Simulation summary

When the reaction Ge-O-H* + Zr(NMe2)4 → Ge-O-Zr(NMe2)3* + HNMe2 (next cycle's ligand exchange; following O-H* + GeCl4 → O-GeCl3* + HCl and then O-GeCl3* + H2O → O-GeCl2(OH)* + HCl and then O-GeCl2(OH)* + H2O → O-GeCl(OH)2* + HCl and then O-GeCl(OH)2* + H2O → O-Ge(OH)3* + HCl; the grafted Ge is bonded to one O of the surface) on α-cristobalite SiO2(101) with 4.9 single silanols per nm² (1.63 nm² cell) is calculated with rev-vdW-DF2//r2SCAN+rVV10 (remark: r2SCAN+rVV10 missed its lab check on barriers; no saddle was found; the barrier from the intact adsorbed state is unknown), the overall barrier height including desorption, max(Ej − Ei) over all states i and later states j is 0.57 eV.

When a pair made of a substitutional magnesium impurity at the hafnium site and a substitutional tantalum impurity at the hafnium site in baddeleyite-type hafnium(IV) oxide (ground-state configuration in each charge state) is calculated with HSE06 (remark: the pair may not be bound; the supercell may bias an open shell's anisotropy; not checked against measurements), the hydrostatic strain-induced shift in formation energy for charge state q = -3 at ΔV/V = -1.5%, with EF at the valence band maximum is 104 meV, the hydrostatic strain-induced shift in formation energy for charge state q = -3 at ΔV/V = +1.5%, with EF at the valence band maximum is -53 meV, the strain-induced shift in formation energy under -2% in-plane biaxial strain on (001), q = -3, EF = E_VBM is 218 meV, the strain-induced shift in formation energy under +2% in-plane biaxial strain on (001), q = -3, EF = E_VBM is -203 meV, the formation energy change ΔE_form at the VBM for defect charge -3 (uniaxial stress ∥ [100], -1% strain) is 138 meV and the formation energy change ΔE_form at the VBM for defect charge -3 (uniaxial stress ∥ [100], +1% strain) is -135 meV.